Calculated properties

Within scalar-relativistic r²SCAN, an isolated pair of neutral Cd and Pt atoms (lowest electronic state found, positive if the Pt end is positive) is found to have a dipole moment (0.9 Å apart) of 1.48 D, a dipole moment (1 Å apart) of 2.93 D, a dipole moment (1.1 Å apart) of 2.18 D, a dipole moment (1.2 Å apart) of 2.20 D, a dipole moment (1.3 Å apart) of 1.54 D and a dipole moment (1.4 Å apart) of 0.96 D.